First-principles data

[PBE] LaCr₉Ge₄ (space group I4/mcm): magnetization M = 0.00 μ_B/atom
[PBE] TiBr₃, nanosheet, +1.5% uniaxial strain along a shortest lattice vector: magnetization M = 0.25 μ_B/atom
[PBEsol] triclinic NiV₂O₆: magnetization M = 0.22 μ_B/atom
[PBE+U] Ba₂CoAlF₉ (space group P2₁): magnetization M = 0.23 μ_B/atom